Calculated properties

Task: estimate the DFT-r2SCAN result for Zn substituted for Cu at the (211) twin boundary of the θ phase CuAl2 (1.36 at/nm² of solute) (remark: not checked against measurements; may include another fault beside the boundary).
Answer: E_seg at the most stable site vs. the same site type in bulk CuAl2 (negative if bound) -0.19 eV